{"formula": "YNi₂Ga₂C", "sg": "I4/mmm", "xc": "DFT-PBE", "atomic volume [A^3/atom]": 15}
{"formula": "ordered Ba₀.₅Sr₀.₅TiO₃", "sg": "Fm3̄m", "case": "+0.5% isotropic strain within the (001) plane", "xc": "rigid-ion Morse (force field)", "atomic volume [A^3/atom]": 13}
{"formula": "ordered Ge₀.₂₅Si₀.₇₅O₂", "sg": "C2", "case": "-2.4% isotropic strain within the (100) plane", "xc": "MACE-MPA-0 (machine-learned potential)", "atomic volume [A^3/atom]": 15}
{"formula": "L12 YAl3", "sg": "Pm-3m", "xc": "DFT-PBE", "atomic volume [A^3/atom]": 19}
{"formula": "Cd₅HgS₆", "sg": "P3m1", "xc": "DFT-r2SCAN", "cell length a [Å]": 4.174, "c-axis length [Å]": 20.35, "calculated density [g cm⁻³]": 5.164, "mean nearest-neighbour distance [Å]": 2.550, "min. S–1NN distance [Å]": 2.546, "longest S–neighbour distance in the first coordination sphere [Å]": 2.571}
{"formula": "La₂CoSiO₆", "sg": "P4/mmm", "xc": "DFT-PBE", "D(E) averaged from about 0.2 eV below to about 0.2 eV above E_F [states/eV per atom]": 0.204, "spin polarisation near the Fermi level [%]": -72.82, "highest spin magnetic moment among all atomic sites [μ_B]": 1.223}
{"formula": "CoNiGe₄", "sg": "R3̄m", "case": "uniaxial strain ∥ [0001]: +0.5%", "xc": "DFT (LDA)", "D(E) averaged from about 0.2 eV below to about 0.2 eV above E_F [states/eV per atom]": 0.317, "energy relative to the unstrained structure [meV atom⁻¹]": 0.161, "stress along the uniaxial loading direction (positive for tension) [GPa]": 0.635}
{"formula": "PbSi₂C₃", "sg": "Imm2", "xc": "PBEsol+D3(BJ)", "conduction-band effective mass [m0]": 0.28}